First-principles data

## 4H-carborundum, Ru_i, net spin 0 μB at charge +2 and 1 μB at charge +1
DFT-HSE06 results
remark: such values missed their lab check
emission width at 0 K (hole capture at charge +1): 0.41 eV

## monoclinic hafnium dioxide (#14), Ti_Hf–H_i pair, net spin 0 μB at charge -1 and 1 μB at charge -2, in a metastable form at charge -2
DD-r2SCAN results
remark: one charge is never the lowest (negative U); the pair isn't bound at some charges; the host also self-traps holes; such values missed their lab check
emission width at 0 K (hole capture at charge -2): 0.52 eV

## α-aluminium oxide, Ni_Al, net spin 0 μB at charge +1 and 1 μB at charge 0
DD-r2SCAN results
remark: a lower electronic state was found; such values missed their lab check
emission width at 0 K (electron capture at charge +1): 0.75 eV